Computed values

We ran SevenNet-0 (machine-learned potential) on Y4NO3 (Pm-3m) and found that its B_0 is 155 GPa.